| Formula | Symmetry | Case | Method | Mean nearest-neighbour distance [Å] | Slab thickness between the outermost nuclei [Å] | Shortest nearest-neighbor distance [Å] |
|---|---|---|---|---|---|---|
| Nb5Mo3 | P4/mmm | (110) surface, 4.5 Å film | r²SCAN | 2.590 | 2.163 | 2.582 |
| (100) CuAl2-type iron digermanide surface | - | 8.7 Å thick film | r²SCAN | 2.449 | 7.873 | 2.431 |